Calculated properties

## Co3S8Ta2 (space group Pbam)
HSE06 results
calculated band gap: 0.00 eV

## Co2HfSb2Zr (space group Pm)
HSE06 results
calculated band gap: 1.51 eV

## C7H8CdN4O5S (space group P2_1)
HSE06 results
calculated band gap: 4.88 eV

## PbS4Sr3 (space group Pmmm)
HSE06 results
calculated band gap: 2.80 eV

## PbSe2O5 (space group P21/c)
HSE06 results
calculated band gap: 4.54 eV

## AcGaS4Sr (space group P2_1/m)
HSE06 results
calculated band gap: 2.69 eV

## Br6K5Rb (space group C2/m)
HSE06 results
calculated band gap: 5.64 eV

## C3H11AlOSi (space group C2/c)
r2SCAN+rVV10 results
calculated band gap: 5.72 eV

## Ir5Mg3Si2 (space group P4/mbm)
r2SCAN results
calculated band gap: 0.00 eV

## Br4FeRa (space group I4_122)
HSE06 results
calculated band gap: 3.54 eV

## Te5Ti (space group Cm)
HSE06 results
calculated band gap: 0.42 eV

## Cl6Cs2NaRu (space group P-3m1)
r2SCAN+rVV10 results
calculated band gap: 0.60 eV

## Ag4Pd3Sr2 (space group Fmmm)
r2SCAN results
calculated band gap: 0.00 eV

## Se6Ti3Zr (space group R-3)
HSE06 results
calculated band gap: 0.32 eV

## NP2SeSr6 (space group P2_1/c)
HSE06 results
calculated band gap: 0.00 eV

## CuGeSe3 (space group C2/m)
HSE06 results
calculated band gap: 0.00 eV

## La2Pd3GaAl4 (space group P-4m2)
r2SCAN results
calculated band gap: 0.00 eV

## Al4S7Sn (space group Pmn2_1)
HSE06 results
calculated band gap: 3.87 eV

## NaGaSeS (space group I212121)
HSE06 results
calculated band gap: 3.29 eV

## F2Rb5S4Ta (space group Amm2)
HSE06 results
calculated band gap: 4.03 eV

## C15H19NO3S (space group P-1)
HSE06 results
calculated band gap: 4.76 eV

## NbO12P4 (space group C2/c)
HSE06 results
calculated band gap: 2.37 eV

## As3LaMn3Na3O15 (space group P6_3/m)
HSE06 results
calculated band gap: 3.12 eV

## BaCo5La4O15 (space group P-1)
HSE06 results
calculated band gap: 1.52 eV